NaCuIn2Te4 [I-42m, no. 121] by r²SCAN+rVV10 → net magnetization 0.00 μB/atom
Tl4CaO3 [C2/m, no. 12] by DFT (r2SCAN) → crystal density 8.70 g/cm³, atomisation energy per atom 3.61 eV atom⁻¹
selenium monosulfide [P4/nmm, no. 129] by r²SCAN+rVV10 → photon-energy span of the optically clear window above the lowest-lying plasmon mode 3.39 eV, hyperbolic window width ΔE 2.35 eV, C* 1, lightness L* 88, CIE a* -1, color coordinate b* 0.0
Ru4AlSi3 [Im-3m, no. 229] by DFT (r2SCAN) → crystal density 8.60 g/cm³, energy relative to competing phases 12 meV atom⁻¹, atomisation energy per atom 6.07 eV atom⁻¹, density of states at the Fermi energy 0.16 per eV per atom
Hg2CdZnSeS3 [Pmm2, no. 25] by hybrid DFT (HSE06) → theoretical smallest direct gap 0.96 eV
Rb2YScS4 [R-3m, no. 166] by hybrid DFT (HSE06) → theoretical smallest direct gap 3.71 eV
La2GeI2 [R-3m] by r²SCAN+D4 → crystal density 5.26 g/cm³, energy relative to competing phases -20 meV atom⁻¹
YAg2Zn2V3O12 [I41/acd, no. 142] by DFT (r2SCAN) → crystal density 5.38 g/cm³, energy relative to competing phases 36 meV atom⁻¹, atomisation energy per atom 5.27 eV atom⁻¹